DFT results

At the transition-state theory on r²SCAN+rVV10 level, the reaction Zr(NMe2)4 → C8H23N4Zr* + H* (by C-H scission; Zr(NMe2)4 = tetrakis(dimethylamido)zirconium) at a full inhibitor layer of acetylacetone (enol) (bound by Hacac → C5H7O2* + ½ H2; 2.7 per nm²), less one molecule per cell, on bare W(110) (1.48 nm² cell, gas at 10 Pa) (remark: not checked against measurements; assumes that the H is carried off; with estimated vibrations) shows a lg(r_net / s⁻¹) per site, competing pathways excluded, T = 150 °C of 1.7, a lg(r_net / s⁻¹) per site, competing pathways excluded, T = 250 °C of 0.0 and a lg(r_net / s⁻¹) per site, competing pathways excluded, T = 350 °C of -1.1.
At the transition-state theory on r²SCAN+rVV10 (no better than guessing on published processes) level, the initial uptake of (diisopropylamino)silane with no inhibitor on bare Cu(111) against SiOCH (modelled by methylated amorphous SiO2 with 2.8 Si-CH3 and 1.4 OH per nm²) (precursor at 10 Pa) (remark: this method missed its lab check on sticking probabilities; first steps on ideal surfaces, not a film's selectivity; one patch of a glass that a learned potential made; the slab may have a lower form; this approach missed its lab check on selectivity; uptake on Cu(111) may be too high) shows a log10 of the uptake rate ratio of Cu(111) to SiOCH at 150 °C of 3.5, a log10 of the uptake rate ratio of Cu(111) to SiOCH at 250 °C of 4.1 and a log10 of the uptake rate ratio of Cu(111) to SiOCH at 350 °C of 4.6.
According to PW6B95-D3(BJ)//ωB97X-D3(BJ), the reactant-complex minimum on the gas-phase potential energy surface for the silylation MoI4 + SiH4 → Mo(SiH3)I3 + HI (triplet) (remark: not checked against measurements) has a ΔH(298 K) relative to separated reactants of -8.9 kJ mol⁻¹.
According to scalar-relativistic PBE0, a pair of neutral Li and Cl atoms in vacuum (lowest electronic state found, relative to the separate atoms) (remark: not checked against measurements) has a pair interaction energy at an interatomic distance of 0.25 Å of 856.4 eV, a pair interaction energy at an interatomic distance of 0.3 Å of 597.6 eV, a pair interaction energy at an interatomic distance of 0.35 Å of 424.9 eV, a pair interaction energy at an interatomic distance of 0.4 Å of 306.4 eV, a pair interaction energy at an interatomic distance of 0.45 Å of 224.2 eV and a pair interaction energy at an interatomic distance of 0.5 Å of 166.7 eV.
At the r²SCAN-D4//ωB97X-D3(BJ) level, gaseous RuI3⁻ (quintet, anion of: ruthenium triiodide) shows a relative electronic energy of the triplet (quintet = 0) of 0.63 eV.
According to r2SCAN meta-GGA, an O atom (bonded to 1 In and 2 Ga; 3.57 Å from the defect) at interstitial H (charge -1; as a hydroxyl; nearest metals Ga at 2.4 Å, In at 2.5 Å, In at 2.8 Å, Ga at 2.9 Å and Ga at 3.0 Å) in amorphous In-Ga oxide (In:Ga = 1:2) (remark: not checked against measurements; a learned potential made the glass; it may ionize in a larger cell; metals trap two of the electrons, and in HSE06 such forms are almost never as stable as charge +1; without the cell's charged background, about 0.2 eV higher per unit of positive charge; with the core hole its sign may differ) has an initial-state O 1s core-level binding energy shift relative to the O average in the defect-free film of -0.22 eV and an O 1s BE shift (initial state only, same atom, defective minus pristine) of -0.11 eV.
At the r2SCAN meta-GGA level, an In atom (neighbours O at 2.08, 2.18, 2.23, 2.28 and 2.33 Å; nearest metal Zn at 3.03 Å; 2.13 Å from the defect) with the most spin in its sphere at an O vacancy (charge +1; the missing O was bonded to 2 In and 2 Zn; nearest metals Zn at 1.9 Å, In at 2.1 Å, In at 2.4 Å, Ga at 3.0 Å and Zn at 3.4 Å) in amorphous InGaZnO4 (remark: not checked against measurements; a learned potential made the glass; it may ionize in a larger cell; this method's Ga and In couplings were 30 to 70% too small in two measured radicals; the isotropic part lacks core polarization; this form is never the stable one in HSE06) shows a ¹¹⁵In hyperfine tensor average (Axx + Ayy + Azz)/3 of 1790 MHz, a smallest-magnitude principal value of the ¹¹⁵In hyperfine tensor of 1726 MHz, a principal ¹¹⁵In hyperfine coupling constant of intermediate magnitude of 1730 MHz and a principal ¹¹⁵In hyperfine coupling constant of greatest magnitude of 1913 MHz.
According to rev-vdW-DF2, gaseous Nb(C8H5F3NO)(OiPr)4 (C8H5F3NO has SMILES [O-]C(=Cc1ccccn1)C(F)(F)F) (from the crystal with space group P21/c, 4 formula units per primitive cell) has a dipole moment μ of 4.49 D, an average Nb-O bond distance of 1.950 Å and an average Nb-N bond distance of 2.377 Å.
According to PBEsol on r²SCAN+rVV10 geometries, a free-standing (111) film of 5 cation layers cut from polar orthorhombic (Pca21) Hf0.5Zr0.5O2 (polar axis c, Hf and Zr in alternate planes, with 5 H2O taken up on each face per 45 Å² cell) (remark: not checked against measurements) has an E(parent bulk) − E(monoclinic P21/c bulk) of 55.2 meV per cation.
According to DFT-LDA, wurtzite AlN with Zn on 8.33% of the cation sites and Zr on 8.33% of the cation sites ((0001) film at -3% biaxial strain, one quasi-random Al40Zn4Zr4N48 cell, single domain) (remark: the same calculation in r2SCAN+rVV10 missed its lab check) has a substrate-clamped piezoelectric constant d33,f in the out-of-plane direction of 3.54 pm/V.
According to ωB97M-V//ωB97X-D3(BJ), the gas-phase dissociation BH(OH)2 → B(OH)2 + H (remark: not checked against measurements) has a ΔE_diss(0 K) of 4.55 eV.
According to PBEsol on r²SCAN geometries, slip by 1/2[110] on (001) in Cu3Au (Pm-3m) (between atomic planes 1.87 Å apart) (remark: not checked against measurements) has a γus (normal relaxation only) of 770 mJ/m² and a generalized stacking fault energy (GSFE) at the end of the slip path, relaxed only normal to the fault plane of 43.7 mJ/m².
According to ωB97M-V//r²SCAN+rVV10, the reaction Hf(NMe2)* + F* + HNMe2(g) → Hf(NMe2)2* + HF(g) at a top Hf atom (originally bonded to 6 F) on HfF4 in amorphous form (1.39 nm² cell) (remark: not checked against measurements; one site of one small amorphous model) has a reaction energy of the ligand uptake step of 1.15 eV.
At the PBE0-D3(BJ)//ωB97X-D3(BJ) level, the gas-phase electron-impact dissociative ionization LaOCl + e⁻ → Cl⁺ + LaO + 2e⁻ (remark: not checked against measurements) shows a 0 K thermochemical threshold energy of 17.85 eV.
At the rev-vdW-DF2 level, HfCp2Me2 adsorbed on bare Ru(0001) (coverage 0.99 per nm², reacted: split into HfC11H13 (on Ru) and CH3 (on Ru), 1 Hf-C bond opened and 1 Hf-H bond formed) (remark: the same calculation in r2SCAN+rVV10 missed its lab check; other products may be lower) shows a reactive chemisorption energy, gas-phase reference (negative = exothermic) of -2.59 eV.
According to r²SCAN+rVV10, atomic Cl adsorbed on 4H-SiC(000-1), with one H on each top C atom (coverage 1.02 per nm²) (remark: not checked against measurements; the gap nearly closes, so it's sensitive to the cell and method) has a binding energy to the surface (negative if bound) of -1.06 eV and an adsorption energy relative to ½ Cl2 of 0.25 eV.